Within r²SCAN, the F1 K2(101̄2) surface (P6₃/mmc, No. 194) is found to have a surface formation energy of 0.09 J m-2.
Within r²SCAN, Cr2 F12 K1 Tl3 V2 (P4̄m2, No. 115) is found to have a shear modulus μ of 26 GPa and a modulus of elasticity of 70 GPa.
Fe2 Ge2 La1 (I4/mmm, No. 139) was studied in r²SCAN, where its net magnetic moment μ equals 1.09 Bohr magnetons per atom.
tungsten diarsenide (C2/m, No. 12) was studied in GGA-PBEsol, where its density equals 11.07 g cm⁻³, its energy above the convex hull of competing phases equals -20 meV/atom and its density of states at the Fermi level equals 0.38 per eV per atom.
Bi1 I4 Mg2 Sb3 (R3m, No. 160) was studied in HSE06+D3, where its formation energy equals -0.65 eV/atom.
Li4 Mg9 O16 Ta2 (R3̄m, No. 166) was studied in r²SCAN, where its density equals 4.71 g cm⁻³, its energy above the convex hull of competing phases equals 52 meV/atom and its E_coh equals 5.53 eV/atom.
antifluorite dimagnesium germanide (Fm3̄m, No. 225) was studied in SCAN, where its net magnetic moment μ equals 0.00 Bohr magnetons per atom.
Au1 C2 V3 (P3̄m1, No. 164) (NM calculation) was studied in r²SCAN, where its density equals 9.16 g cm⁻³, its E_coh equals 5.95 eV/atom and its density of states at the Fermi level equals 0.475 per eV per atom.
HfPd3 (P63/mmc) was studied in r²SCAN, where its mean E_vac for a set of vacancies equals 1.84 eV.
Within r²SCAN, the (10-13) surface of Hf2Zr5B4N4 (P3m1) is found to have a surface formation energy of 2.33 J m-2.
Within r²SCAN, As5 Ca1 Ge2 Ni9 Rh3 (Pm, No. 6) is found to have a computed electronic band gap of 0.00 eV.
In experiments on InAs (zincblende, F-43m), the bulk modulus is 60 GPa. wurtzite InAs (P63mc) was studied in r²SCAN, where its B0 equals 57 GPa.
Within r²SCAN, As3 Co2 Ge3 Ir1 (Pc, No. 7) is found to have a computed electronic band gap of 0.00 eV.
the Al2 Ba1 Hf1 Os3 Pt1 Zr1(001) surface (Pmmn, No. 59) was studied in r²SCAN, where its surface formation energy equals 0.19 J m-2.
Within r²SCAN, La3 O12 Ti4 (Im3̄, No. 204) is found to have a density of 5.60 g cm⁻³, an energy above the convex hull of competing phases of 23 meV/atom, an E_coh of 6.96 eV/atom and a density of states at the Fermi level of 0.23 per eV per atom.
Measurements on Na2Si2O5 (P21/c) find a formation enthalpy of -589.8 kcal/mol, or -2.842 eV/atom (β, 298 K, form stable up to 951 K). Within r²SCAN, disodium disilicate (P2₁/c, No. 14) is found to have a formation energy of -2.73 eV/atom.
W3Te2S4 (C2/c) was studied in r2SCAN+rVV10, where its shear modulus μ equals 33 GPa and its modulus of elasticity equals 80 GPa.
Within r²SCAN, the H1 N4 Si1 Y3(111) surface (I4/mcm, No. 140) is found to have a surface formation energy of 1.64 J m-2.
The (211) surface of CsCl-type IrGa (Pm-3m) was studied in r²SCAN, where its electron work function equals 4.89 eV.
BeSi2C2 (P3m1) was studied in HSE06, where its computed electronic band gap equals 0.22 eV.
B2 Be1 O4 (R3̄, No. 148) was studied in DD-r2SCANH, where its computed electronic band gap equals 11.61 eV.
Within GGA-PBEsol, the In2 K2 La5 Te6(101̄5) surface (P3̄m1, No. 164) is found to have an electron work function of 3.34 eV.
Within r²SCAN, Si1 Ta1 Te1 (P4/nmm, No. 129) is found to have a formation energy of -0.42 eV/atom.
Within HSE06, Ag1 Ga1 S3 Zn1 (C222₁, No. 20) is found to have a computed electronic band gap of 2.40 eV.